Li2AuGa (F-43m) / LDA / elastic modulus C44 63.00 GPa / Poisson's ratio (Hill) 0.313